Computed values

Within r²SCAN+rVV10, Ge$_{48}$Se$_{32}$Te$_{20}$ glass (remark: a learned potential made the glass) is found to have a mean Z*_Ge of 2.16 e, a mean Z*_Se of -2.14 e and a mean Z*_Te of -1.75 e. Within DFT-HSE06, an Ag interstitial in Al$_{50}$N$_{50}$ glass (site-averaged) (remark: this method missed its lab check in oxides; a learned potential made the glass; only 3 of 6 sites gave a value; often inside a band) is found to have a vertical charge transition level above the VBM, charge +1 to +2 of -0.54 eV and a vertical CTL (+1 → +2) depth from the CBM of 4.05 eV. amorphous Si64Al27Ti9 oxide was studied in r²SCAN+rVV10 (remark: a learned potential made the glass; this method failed its lab check; its conductivities tend to be low), where its Allen-Feldman thermal conductivity at 100 K equals 0.426 W m⁻¹ K⁻¹, its Allen-Feldman thermal conductivity at 150 K equals 0.593 W m⁻¹ K⁻¹, its Allen-Feldman thermal conductivity at 200 K equals 0.711 W m⁻¹ K⁻¹, its Allen-Feldman thermal conductivity at 250 K equals 0.796 W m⁻¹ K⁻¹, its Allen-Feldman thermal conductivity at 400 K equals 0.950 W m⁻¹ K⁻¹ and its Allen-Feldman thermal conductivity at 500 K equals 1.01 W m⁻¹ K⁻¹. Within r²SCAN with HSE06's shift, As$_{22}$Se$_{40}$Te$_{38}$ glass (remark: a learned potential made the glass) is found to have a real part of the refractive index at 1550 nm of 3.785.